First-principles data

Ca3Ni2Ga4 (C2/m), (010) surface, 8.6 Å film by DFT-r2SCAN → average nearest-neighbor distance 2.536 angstrom, slab thickness between the outermost nuclei 6.761 angstrom, minimum distance between any two atoms 2.305 angstrom
tetragonal HfNi2Si2 (I4/mmm) by SCAN → DOS within ~0.4 eV of E_F 0.539 states/eV per atom
orthorhombic ordered Cs0.2Rb0.8Br (Immm), (100) surface plane, 9.8-Å-thick slab by HSE12s → computed lowest direct band-gap energy E_dir 4.882 eV
monoclinic Zr2Mo3Si4 (P21/c), (010) surface plane, 10.1-Å-thick slab by AM05 → computed E_g 0.0 eV
hexagonal BaGaAl (P-6m2), (11-20) surface plane, 13.3-Å-thick slab by DFT-r2SCAN → average nearest-neighbor distance 2.850 angstrom, slab thickness between the outermost nuclei 11.40 angstrom, minimum distance between any two atoms 2.458 angstrom
monoclinic Ni2AlP (P21/c), (010) surface plane, 10.9-Å-thick slab by DFT-PBEsol → computed E_g 0.0 eV
tetragonal Cu9ZnGa2 (P4/mmm), neutral Zn-on-Ga antisite, 48-atom simulation cell, with respect to the elemental phases by DFT-PBEsol → formation energy 0.1 eV
triclinic VPO4F (P-1), neutral vacancy on the P sublattice, 28-atom simulation cell, with respect to the elemental phases by r²SCAN+rVV10 → formation energy 8.4 eV
tetragonal BaCu2P2 (P4/nmm), neutral vacancy on the P sublattice (4-fold site), 30-atom simulation cell, with respect to the elemental phases by DFT-r2SCAN → formation energy 0.3 eV
trigonal Sc6Sn2O (P-3m1), neutral H interstitial defect, periodic cell with 27 atoms by DFT-HSE06 → DOS within ~0.4 eV of E_F 0.779 states/eV per atom
tetragonal Sn2SiGe3 (I-4m2), (100) surface plane, 8.4 Å film with H-terminated surfaces by DFT-r2SCAN → surface formation energy with respect to the bulk and H2 molecules 0.320 J m-2
monoclinic Ca2Pt2In3Sn (Cm), Na incorporated on the Ca sublattice (next to 8 In, 3 Pt and 2 Sn), substitution level 1/8 by DFT-HSE06 → DOS within ~0.4 eV of E_F 0.309 states/eV per atom
trigonal AlB3P2As2 (P3m1), (11-20) surface plane, 5.1-Å-thick slab by DFT-HSE06 → E_vac − E_VBM 5.7 eV
D019 Ti3In (P63/mmc), Na incorporated on the Ti sublattice, 16.7% Na doping by DFT-r2SCAN → DOS within ~0.4 eV of E_F 1.234 states/eV per atom
Ca3N2 (P-3m1), (11-20) surface, 11.5 Å film by r²SCAN+rVV10 → surface energy per unit area 1.3 J m-2
orthorhombic K2CuBr3 (Pnma), Se incorporated on the Br sublattice (site 1 of 3), substitution level 1/24 by DFT-HSE06 → computed largest E_g near the Fermi energy 2.270 eV, total magnetic moment per cell 1 μ_B, maximum local spin moment 0.406 μ_B